NaTlZn2F6 [Pmm2] | PBEsol | Debye temperature from elastic constants: 302.9 K
hawleyite (cadmium monosulfide) | MACE-MPA-0 (machine-learned potential) | Debye temperature from elastic constants: 199.2 K [observed: CdS (wurtzite, P63mc): Debye temperature 219 K (0 K)]
orthorhombic As2In3P [Imm2] | LDA (remark: doubtful) | Debye temperature from elastic constants: 251.1 K
α-elemental iron | r2SCAN | Debye temperature from elastic constants: 426.6 K [observed: Debye temperature 467 K (α, bcc)]
rhombohedral Au3LiO2 [R-3m] | LDA | Debye temperature from elastic constants: 102.1 K
trigonal Hg2S3SeZn2 [P3m1] | r2SCAN | Debye temperature from elastic constants: 214.4 K
B2 iron monoaluminide | PBEsol | Debye temperature from elastic constants: 624.0 K
tetragonal tungstia [P4/nmm] | PET-MAD-S 1.6 (machine-learned potential) | Debye temperature from elastic constants: 483.6 K [observed: WO3 (phase not stated): Debye temperature 380 K (1 to 55 K, calorimetric, heat capacity)]